Computed values

## Al4Cu3Ag2Ti (Cm, #8)
HLE17 results
average DOS within approximately ±0.4 eV of the Fermi level: 0.541 states/eV per atom

## In3Pd2Y3 (P31m, #157)
DFT (r2SCAN) results
average DOS within approximately ±0.4 eV of the Fermi level: 0.551 states/eV per atom

## YNi2Al3 (P6/mmm), Ga substituting for Al (site 1 of 2), 1 in 18
r2SCAN+rVV10 results
average DOS within approximately ±0.4 eV of the Fermi level: 0.429 states/eV per atom

## Y4AsP2 (P21/m, #11)
DFT (r2SCAN) results
average DOS within approximately ±0.4 eV of the Fermi level: 0.541 states/eV per atom

## BaNb7O9 (P4/mmm), C substituting for O (site 3 of 4), 11.1% C
hybrid DFT (HSE06) results
average DOS within approximately ±0.4 eV of the Fermi level: 0.213 states/eV per atom

## PdLaSiGe (Amm2, #38)
r2SCAN+SOC results
average DOS within approximately ±0.4 eV of the Fermi level: 0.388 states/eV per atom

## MoTiS2Te2 (P-6m2, #187)
DFT (LDA) results
average DOS within approximately ±0.4 eV of the Fermi level: 0.565 states/eV per atom
max. atomic spin moment m_s: 0.000 Bohr magnetons

## Ba3CaSr2Fe2O12 (P-4)
DFT-PBEsol results
remark: doubtful
average DOS within approximately ±0.4 eV of the Fermi level: 0.513 states/eV per atom
near-E_F spin polarization: -52.23 %